- LuRe2 in P6_3/mmc, hexagonal: hybrid DFT (HSE06) density of states within about 0.4 eV of the Fermi level 0.509 states/eV per atom
- CaIrO4 in P2_1/c, monoclinic, Ru_Ir defect, 1 in 4: PET-OMat-S (machine-learned potential) substitution energy -0.86 eV
- Mn6SiGe3 in R3m, rhombohedral: PBEsol+DMFT largest lasting moment of a d shell in the paramagnet 2.144 μB, largest instantaneous moment of a d shell 2.772 μB
- NaTlO2 in I41/amd, (101) surface, 8.5 Å film: hybrid DFT (HSE06) ionization potential 5.41 eV
- AgCu6 in R-3, (11-20) surface, 3.4 Å film: hybrid DFT (HSE06) density of states within about 0.2 eV of the Fermi level 0.214 states/eV per atom
- BaSrCa2Cu in P2/m, monoclinic, La_Ba defect, 1 in 6: DFT (PBEsol) lattice constant a 5.774 Å, lattice constant b 5.758 Å, lattice constant c 5.929 Å, mean distance from the doped site to its 12 nearest neighbours 4.011 Å, change in volume per atom -1.522 %
- IrCoNi2Al4 in R-3m, rhombohedral, Co_Ni× defect, 32-atom cell, from the pure elements: DFT (PBEsol) formation energy 0.02 eV
- β-tungsten diphosphide, Bi_W defect, 1 in 12: DFT (r2SCAN) substitution energy 5.42 eV
- Pd2SbTe3 in P-3, Sn substituting for Sb, 1 in 6: DFT (r2SCAN) lattice constant a 8.122 Å, lattice constant c 5.184 Å, mean distance from the doped site to its 3 nearest neighbours 2.780 Å, change in volume per atom 0.233 %
- V6WGe in Pm-3, cubic, neutral antisite vanadium on the Ge sublattice, 32-atom cell, from the pure elements: SevenNet-l3i5 (machine-learned potential) formation energy 1.41 eV
- Ti5Te in Cmmm, (100) surface, 6.0 Å film: DFT (PBEsol) work function 3.90 eV
- AuInSb in F-43m, neutral In-on-Au antisite, 48-atom cell, from the pure elements: hybrid DFT (HSE06) (remark: doubtful: it includes the strain energy of another functional's geometry) formation energy 0.74 eV